DFT results

When tricarbonyl(trimethylenemethane)ruthenium adsorbed on a full inhibitor layer of benzaldehyde (bound by benzaldehyde → benzaldehyde*; 2.2 per nm²), less one molecule per cell, on bare TiN(100) (1.78 nm² cell) is calculated with r2SCAN+rVV10, the shortest oxygen–titanium distance, from the molecule to the surface is 2.34 Å, the height of the precursor's Ru relative to the undisturbed layer's topmost non-H atom is 0.4 Å and the adsorbate net charge from Bader analysis is -0.09 e.